First-principles data

In2Ti5N3 (R-3m) by PBEsol => formation energy per atom -1.35 eV/atom
KHgO3C3N3 (No. 14) by r2SCAN+rVV10 => K0 21 GPa
Ta5Ge3 (I4/mcm) by r²SCAN => shear modulus 107 GPa, modulus of elasticity 275 GPa
ZnSnB2O6 (No. 148) by HSE06 => theoretical smallest direct band-gap energy Eg,dir 5.58 eV, theoretical band gap in the presence of spin-orbit coupling 5.17 eV, density ρ 5.18 g/cm^3, decomposition energy (negative if stable) 32 meV per atom